Within HSE06 on r2SCAN geometries, a Ga atom (bonded to 4 O at 1.82 to 1.90 Å) in amorphous In-Ga-Zn-O (In:Ga:Zn = 4:2:3) (defect-free, melt-quenched sample 6) (remark: such values missed their lab check; a learned potential made the glass; the sign means little, as η is near 1) is found to have a ⁷¹Ga QCC (C_Q) of -13.2 MHz.

*CH$_2$C(O)O → *CH$_2$CO + *O over Cu(111) was studied in harmonic transition-state theory on RPBE//rev-vdW-DF2, where its log10(k$_f$/s⁻¹) at 200 °C equals 6.1, its log10(k$_f$/s⁻¹) at 300 °C equals 7.4, its log10(k$_f$/s⁻¹) at 400 °C equals 8.4 and its log10(k$_{rev}$/s⁻¹) at 300 °C, per site at unit coverages equals 11.8.

An In atom (bonded to 6 O; 3.88 Å from the defect) at an O vacancy holding two H (charge +2; as one H on metal and a hydroxyl; the missing O was bonded to 1 Ga and 3 Zn; nearest metals Zn at 1.8 Å, Zn at 1.9 Å, Zn at 2.7 Å, Ga at 3.1 Å and In at 3.4 Å) in amorphous InGaZnO4 was studied in r2SCAN (remark: such values missed their lab check, which had only other elements; a learned potential made the glass; the sign means little, as η is near 1), where its ¹¹⁵In nuclear quadrupole coupling constant (C_Q) equals 158 MHz and its electric-field-gradient (EFG) asymmetry η equals 0.97.

Within PBEsol ΔSCF on HSE06 geometries, the mean line of the regular O atoms inside the amorphous ZrO2 in a stack of (001) silicon with ZrO$_2$ over an interlayer of SiO$_2$ (remark: one small model of the interface; includes this model's interface dipole) is found to have an O 1s binding energy minus its mean inside the amorphous SiO$_2$ on the top side of the channel of -1.51 eV.